Computed values

formula	case	method	remark	isotropic ¹⁷O hyperfine coupling [MHz]	principal ¹⁷O hyperfine value (smallest in size) [MHz]	principal ¹⁷O hyperfine value (middle in size) [MHz]	principal ¹⁷O hyperfine value (largest in size) [MHz]
a-InZnO (In:Zn = 1:2)	O atom (neighbours Zn at 1.96 Å (which has 4 O), Zn at 1.98 Å (4 O), Zn at 2.01 Å (5 O), In at 2.12 Å (4 O); 3.17 Å from the defect) at an O vacancy with one H 2.0 Å away (charge 0; as H on metal; the missing O was bonded to 2 In and 2 Zn; the metals nearest to the vacant site are Zn at 1.9 Å, In at 2.0 Å, In at 2.2 Å, Zn at 3.0 Å and Zn at 3.3 Å)	LAK on r2SCAN geometries	not checked against measurements; a learned potential made the glass; it may ionize in a larger cell; this form is never the stable one in HSE06	-43.6	-34.3	-34.5	-62.0
amorphous In-Ga-Zn oxide (In:Ga:Zn = 4:2:3)	O atom (neighbours Ga at 1.83 Å (which has 3 O), In at 2.11 Å (6 O), In at 2.14 Å (4 O); 2.7 Å from the defect) at an O vacancy with one H 3.5 Å away (charge 0; as H on metal; the missing O was bonded to 1 In, 1 Ga and 2 Zn; the metals nearest to the vacant site are In at 1.7 Å, In at 2.2 Å, In at 2.3 Å, Zn at 2.9 Å and Ga at 3.4 Å)	r2SCAN meta-GGA	not checked against measurements; a learned potential made the glass; this form is never the stable one in HSE06	-33.4	-26.1	-26.2	-48.0
a-InGaO (In:Ga = 1:5)	O atom (neighbours Ga at 1.85 Å (which has 4 O), Ga at 1.96 Å (4 O), Ga at 1.97 Å (4 O); 1.74 Å from the defect) at an O vacancy with one H 3.0 Å away (charge 0; as H on metal; the missing O was bonded to 3 Ga; the metals nearest to the vacant site are Ga at 1.6 Å, Ga at 1.8 Å, Ga at 2.2 Å, Ga at 3.5 Å and Ga at 3.5 Å)	HSE06 on r2SCAN geometries	not checked against measurements; a learned potential made the glass; this form is never the stable one in HSE06	-105	-94.0	-94.0	-128
amorphous mixed oxide of indium, gallium and zinc in the atomic proportions 2:3:1	O atom (neighbours Ga at 1.85 Å (which has 3 O), Ga at 1.92 Å (5 O), In at 2.30 Å (5 O); 2.5 Å from the defect) at an O vacancy with one H 2.3 Å away (charge 0; as H on metal; the missing O was bonded to 2 In and 1 Ga; the metals nearest to the vacant site are Ga at 1.7 Å, In at 1.8 Å, In at 2.5 Å, Ga at 2.9 Å and Zn at 3.1 Å)	r2SCAN meta-GGA	not checked against measurements; a learned potential made the glass; this form is never the stable one in HSE06	-40.4	-33.6	-33.9	-53.6